First-principles data

Formula; Space group; Case; Method; Remark; Highest zone-center phonon [cm⁻¹]
AgGeSeS2; C2/m; -1.5% biaxial strain in the (001) plane; r²SCAN+D3(BJ); without LO-TO splitting; 412
yttrium monoaluminate perovskite; -; (001) in-plane biaxial strain of -1.6%; GGA-PBEsol; without LO-TO splitting; 744
AcHgO6I; P312, No. 149; (0001) in-plane biaxial strain of +1.5%; GGA-PBEsol; without LO-TO splitting; 676
NaTaSe2; P-6m2, No. 187; -; GGA-PBEsol; without LO-TO splitting; 269
IrInS; Pmn21; -; MACE-MPA-0 (machine-learned potential); "doubtful: it relaxed to a cell whose proportions differ from the given one's by over 8%; without LO-TO splitting"; 316
AuCu3Zn4; P4/mmm, No. 123; under +1.5% shear between [100] and [001]; GGA-PBEsol; without LO-TO splitting; 215
FrInO2; I-42d, No. 122; +2% uniaxial deformation along [100]; GGA-PBEsol; without LO-TO splitting; 652
LaSc2H3At6; Cm; -; r²SCAN+D3(BJ); without LO-TO splitting; 921
YMgAl4; F-43m, No. 216; -; MACE-MPA-0 (machine-learned potential); without LO-TO splitting; 352
MgHg3ZnTe5; R3m; -; r²SCAN; "doubtful: differences from other cells or methods may come from unequal k-meshes, smearings or other settings; without LO-TO splitting"; 261
ordered In0.5Al0.5Te; I4/mcm, No. 140; -; GGA-PBEsol; without LO-TO splitting; 330
MoNi; P21/m, No. 11; -; GGA-PBEsol; without LO-TO splitting; 281